{"compound": "Si(111) with one H bonded to every outermost Si atom", "system": "etch step F2(g) → F (on a further Si) + F (on the site's own Si), with the surface's Si-Si (the named bond) and Si-Si parted, and Si-H formed (the first reaction of F2 near the Si-Si back bond of (*Si)2SiF2; once the site has reacted with 1 HF), 1.15 nm² supercell", "method": "rev-vdW-DF2//r2SCAN+rVV10", "remark": "not checked against measurements", "initial-state adsorption energy E_ads (negative values indicate binding) [eV]": -0.09, "energy of reaction, separated reactants to product [eV]": -5.91}
{"compound": "GaN(101̄0) surface with one NH₂ bonded to each topmost Ga atom and one H to each topmost N atom", "system": "reaction N-H* + InMe3 → N-InMe2* + CH4 (first ligand exchange), cell area 0.99 nm²", "method": "RPBE//r2SCAN+rVV10", "remark": "not checked against measurements", "initial-state adsorption energy ΔE_ads (negative if energetically favourable) [eV]": 0.16, "ΔE_rxn (separated reactants → separated products) [eV]": -0.40, "E(separated products) − E(separated reactants) at the best site found [eV]": -0.66, "reaction energy from isolated reactants to adsorbed products (before desorption) [eV]": -0.22, "desorption energy E_des of the gaseous product [eV]": -0.18}
{"compound": "β-Si3N4(0001) with 6.0 NH2 and 6.0 NH per nm²", "system": "reaction Al-N-H* + SiH2Cl2 → Al-N-SiH2Cl* + HCl (next cycle's ligand exchange; following N-H* + AlMe3 → N-AlMe2* + CH4 and then N-AlMe2* + NH3 → N-AlMe(NH2)* + CH4 and then N-AlMe(NH2)* + NH3 → N-Al(NH2)2* + CH4; the grafted Al is bonded to one N and two NH2 of the surface), 1.50 nm² cell", "method": "RPBE//r2SCAN+rVV10", "remark": "not checked against measurements", "initial-state adsorption energy ΔE_ads (negative if energetically favourable) [eV]": -0.51, "ΔE_rxn (separated reactants → separated products) [eV]": 0.17, "reaction energy from isolated reactants to adsorbed products (before desorption) [eV]": -0.13, "desorption energy E_des of the gaseous product [eV]": 0.31}
{"compound": "β-Ga₂O₃(010) with a hydroxyl coverage of 5.8 terminal plus 5.8 bridging OH per nm²", "system": "reaction O-H* + SiH2Cl2 → O-SiH2Cl* + HCl (first ligand exchange), cell area 1.37 nm²", "method": "RPBE//r2SCAN+rVV10", "remark": "not checked against measurements; includes a rearrangement of the surface; other bonds change too", "initial-state adsorption energy ΔE_ads (negative if energetically favourable) [eV]": 0.82}
{"compound": "(001) surface of monoclinic ZrO₂, hydroxylated with 7.5 bridging OH per nm²", "system": "reaction O-AlMe(OiPr)* + H2O → O-Al(OH)(OiPr)* + CH4 (co-reactant's ligand exchange; following O-H* + AlMe2(OiPr) → O-AlMe(OiPr)* + CH4; the grafted Al is bonded to two O and one OH of the surface), cell area 1.07 nm²", "method": "RPBE//r2SCAN+rVV10", "remark": "not checked against measurements", "initial-state adsorption energy ΔE_ads (negative if energetically favourable) [eV]": -0.26, "ΔE_rxn (separated reactants → separated products) [eV]": -0.71, "E(separated products) − E(separated reactants) at the best site found [eV]": -1.54, "reaction energy from isolated reactants to adsorbed products (before desorption) [eV]": -0.66, "desorption energy E_des of the gaseous product [eV]": -0.05}
{"compound": "α-cristobalite SiO2(101) with 4.9 OCH3 per nm²", "system": "etch step (*O)3Si(OCH3) + HCl(g) → (*O)2SiCl(OCH3) + *OH (HCl breaking the Si-O back bond), 1.63 nm² cell", "method": "rev-vdW-DF2//r2SCAN+rVV10", "remark": "not checked against measurements", "binding energy of the reactant to the surface (negative if bound) [eV]": -0.36, "relative energy of the product (separated reactants = 0) [eV]": 1.12, "reaction energy ΔE at the best site identified (product minus isolated reactants) [eV]": 0.29}
{"compound": "HfF4(-111)", "system": "ligand transfer F* + AlCl(CH3)2 → Cl* + AlF(CH3)2, which hands Cl to a top Hf atom (originally bonded to 6 F), 1.78 nm² cell", "method": "HSE06-D3(BJ)//r2SCAN+rVV10", "remark": "not checked against measurements", "initial-state adsorption energy E_ads (negative values indicate binding) [eV]": -1.64, "ΔE_rxn (separated reactants → separated products) [eV]": -0.03, "reaction energy from the separated reactants to the adsorbed products, before desorption [eV]": -1.57, "desorption energy (E_des) of the gas-phase product [eV]": 1.54}
{"compound": "germanium (100) surface in the 2×1 reconstruction with one hydrogen atom at each end of every dimer", "system": "etch step (*Ge)2(*GeH)Ge(NH2) + HCl(g) → (*Ge)2GeCl(NH2) + *GeH2 (HCl breaking the Ge-Ge dimer bond), cell area 1.28 nm²", "method": "HSE06-D3(BJ)//r2SCAN+rVV10", "remark": "not checked against measurements; a proton is already shared or passed in the adsorbed state", "binding energy of the reactant to the surface (negative if bound) [eV]": -1.00}
{"compound": "bare α-Al2O3(0001)", "system": "ligand transfer O* + COF2 → O-COF* + F*, which hands F to a top Al atom (originally bonded to 3 O), 1.37 nm² cell", "method": "RPBE//r2SCAN+rVV10", "remark": "not checked against measurements", "initial-state adsorption energy E_ads (negative values indicate binding) [eV]": -0.32, "energy of reaction, separated reactants to product [eV]": -1.59, "ΔE (separated reactants → product, best site) [eV]": -2.31}
{"compound": "4H-SiC(0001̄) with a single hydrogen atom chemisorbed on each first-layer C atom", "system": "etch step H(g) → H (on the site's own C), with the surface's Si-C (the named bond) parted, which frees CH4 (the first reaction of H• near the C-Si back bond of (*Si)CH3; once the site has reacted with 2 H2), cell area 0.98 nm²", "method": "HSE06-D3(BJ)//r2SCAN+rVV10", "remark": "not checked against measurements; on the hexagonally stacked one of this polytype's two terraces", "binding energy of the reactant to the surface (negative if bound) [eV]": -0.04, "relative energy of the product (separated reactants = 0) [eV]": -2.69}
{"compound": "(100)-oriented Si₀.₅Ge₀.₅ with a 2×1 surface whose dimer atoms each carry one Cl", "system": "etch step (*Ge)2SiCl2 + Cl2(g) → (*Ge)SiCl3 + *GeCl (Cl2 breaking the Si-Ge back bond; once the site has reacted with 1 Cl2), attack on the 2.43 Å bond of the Si with pre-reaction bonds to Cl (2.03, 2.09 Å) and Ge (2.37, 2.43 Å), in a cell of 1.22 nm²", "method": "r2SCAN+rVV10", "remark": "not checked against measurements; includes the strain of a crowded layer; one random arrangement of the alloy", "binding energy of the reactant to the surface (negative if bound) [eV]": -0.24, "relative energy of the product (separated reactants = 0) [eV]": -2.32, "reaction energy ΔE at the best site identified (product minus isolated reactants) [eV]": -2.63}
{"compound": "Cl-passivated Ge(001)-(2×1)", "system": "reaction GeCl2(g) + Cl* → GeCl3* (insertion in a surface bond) at a surface Sn atom next to Ge, 2.56 nm² supercell", "method": "ωB97M-V//r2SCAN+rVV10 with a CCSD(T) cluster correction", "remark": "not checked against measurements", "binding energy before reaction (negative if bound) [eV]": -0.39, "product energy referenced to the separated reactants [eV]": -0.80}
{"compound": "bare (110) surface of GaAs", "system": "etch step *GaF2 + HF(g) → *GaF2-F + H (on 1 As), where F is shared with Ga (HF splitting its H-F bond; once the site has reacted with 2 HF), cell area 1.35 nm²", "method": "r2SCAN+rVV10", "remark": "not checked against measurements", "binding energy of the reactant to the surface (negative if bound) [eV]": -0.72, "relative energy of the product (separated reactants = 0) [eV]": -0.75}
{"compound": "otherwise clean InAs(001)-β2(2×4)", "system": "reaction H2(g) + Cl* → H* + HCl(g) (exchange with a surface group; the molecule's H atom bonds to the surface group's Cl atom, and the rest of the molecule stays on the surface) at a surface In atom at the trench's edge, a neighbouring As bears H, 2.96 nm² cell", "method": "rev-vdW-DF2//r2SCAN+rVV10", "remark": "not checked against measurements", "binding energy before reaction (negative if bound) [eV]": -0.07, "ΔE_rxn from the separated reactants to the separated products [eV]": 1.22, "reaction energy from separated reactants to adsorbed products, before desorption [eV]": 0.93, "E_des of the gaseous product [eV]": 0.28}
{"compound": "otherwise hydrogen-covered InN(0001) surface", "system": "reaction NH3(g) + Cl* → NH2* + HCl(g) (exchange with a surface group; the molecule's H atom bonds to the surface group's Cl atom, and the rest of the molecule stays on the surface) at a surface In atom, 0.75 ML H coverage, H on an adjacent In, 1.30 nm² surface cell", "method": "r2SCAN+rVV10", "remark": "not checked against measurements", "binding energy before reaction (negative if bound) [eV]": -1.82, "ΔE_rxn from the separated reactants to the separated products [eV]": 0.76}
{"compound": "LiF(100)", "system": "ligand transfer F* + HCOOH → HCOO* + HF, which hands HCOO to a top Li atom (originally bonded to 5 F), 1.18 nm² cell", "method": "HSE06-D3(BJ)//r2SCAN+rVV10", "remark": "not checked against measurements", "initial-state adsorption energy E_ads (negative values indicate binding) [eV]": -0.67}